Simulation summary

| Formula | Space group | Case | Functional | Remark | Result |
|---|---|---|---|---|---|
| NbW2Se6 | Cm | - | HSE06+D3(BJ) | - | density of states within about 0.4 eV of the Fermi level 0.281 states/eV per atom |
| La5Ru2Au | Fmmm | neutral vacancy on the Ru sublattice (V_{Ru}), 32 atoms per supercell | DFT (PBEsol) | - | density of states within about 0.4 eV of the Fermi level 1.024 states/eV per atom |
| Cu2ZnSnSe2Te2 | Fmm2 | neutral vacancy on the Se sublattice (V_{Se}), 32 atoms per supercell | hybrid DFT (HSE06) | - | density of states within about 0.4 eV of the Fermi level 0.044 states/eV per atom |
| ScHf6N8 | Fm-3m | - | HISS | doubtful | density of states within about 0.4 eV of the Fermi level 0.140 states/eV per atom |
| Mn3Fe6Pt2Pd | Pmm2 | Ir substituting for Pt (Ir_{Pt}) (next to 6 Fe, 6 Mn, 1 Pd and 1 Pt), 1/4 substitution | MGGAC | - | density of states within about 0.4 eV of the Fermi level 0.632 states/eV per atom; spin polarisation near the Fermi level -53.09 %; net spin moment of the cell 61.17 μB; largest spin moment on one atom 3.922 μB |
| Cr5MnSi2 | P-4m2 | neutral vacancy on the Mn sublattice (V_{Mn}), 32 atoms per supercell | HISS | - | density of states within about 0.4 eV of the Fermi level 0.466 states/eV per atom |
| molybdenum diphosphide | P2_1 | - | DFT (PBEsol) | - | density of states within about 0.4 eV of the Fermi level 0.178 states/eV per atom |
| Ba2Mg3Ag | R-3m | neutral vacancy on the Mg sublattice (V_{Mg}), 24 atoms per supercell | DFT (PBEsol) | - | density of states within about 0.4 eV of the Fermi level 0.880 states/eV per atom |